Within r²SCAN molecular dynamics, the Se recoil in WSe₂ (2H stacking, CN = 3 (W), N = 150 atoms, T = 0 K, lattice from r2SCAN+rVV10, recoil tilted ~3° from [0001̄], 128° from the vector to a bonded atom, impact parameter b = 0.2 Å for the W 4.9 Å downrange) (remark: not checked against measurements; from the kinematics of one head-on collision with a free atom) is found to have a minimum H ion energy to give the threshold recoil (for any lasting damage) of 900 eV, a minimum He ion energy to give the threshold recoil (for any lasting damage) of 244 eV, a minimum B ion energy to give the threshold recoil (for any lasting damage) of 106 eV, a minimum F ion energy to give the threshold recoil (for any lasting damage) of 71.6 eV, a minimum Ar ion energy to give the threshold recoil (for any lasting damage) of 50.2 eV and a minimum As ion energy to give the threshold recoil (for any lasting damage) of 44.8 eV.